Calculated properties

B3LYP-D4/C-PCM with no outer waters run on [Zr(C₂O₄)(OH)₂(H₂O)₃] species in an aqueous medium, pentagonal bipyramidal, singlet, ligand bound by 2 carboxyl O; ligand, in any protonation state: oxalate finished: shortest bond length from Zr to the ligand's carboxyl O = 2.192 Å, longest bond length from Zr to the ligand's carboxyl O = 2.197 Å, shortest bond length from Zr to hydroxide = 1.979 Å, longest bond length from Zr to hydroxide = 2.023 Å, shortest bond length from Zr to water = 2.303 Å, longest bond length from Zr to water = 2.343 Å
B3LYP-D4/C-PCM with no outer waters run on [Zr(C₂H₅NO₂)(OH)₂(H₂O)₄]²⁺ dissolved in water, distorted dodecahedral, singlet, ligand bound by 2 carboxyl O, protonated at amine N; ligand, in any protonation state: glycinate finished: shortest bond length from Zr to the ligand's carboxyl O = 2.284 Å, longest bond length from Zr to the ligand's carboxyl O = 2.442 Å, shortest bond length from Zr to hydroxide = 1.996 Å, longest bond length from Zr to hydroxide = 2.009 Å, shortest bond length from Zr to water = 2.313 Å, longest bond length from Zr to water = 2.370 Å
B3LYP-D4/C-PCM with no outer waters run on aqueous [Zr(C2O4)(H2O)6]²⁺, dodecahedral, singlet, ligand bound by 2 carboxyl O; ligand, in any protonation state: oxalate finished: shortest bond length from Zr to the ligand's carboxyl O = 2.107 Å, longest bond length from Zr to the ligand's carboxyl O = 2.139 Å, shortest bond length from Zr to water = 2.223 Å, longest bond length from Zr to water = 2.294 Å
B3LYP-D4/C-PCM with no outer waters run on aqueous [Zr(C10H12N2O8)(H2O)2], dodecahedral, singlet, ligand bound by 2 amine N and 4 carboxyl O; ligand, in any protonation state: ethylenediaminetetraacetate finished: shortest bond length from Zr to the ligand's carboxyl O = 2.114 Å, longest bond length from Zr to the ligand's carboxyl O = 2.147 Å, bond length from Zr to the ligand's amine N = 2.462 Å, bond length from Zr to water = 2.325 Å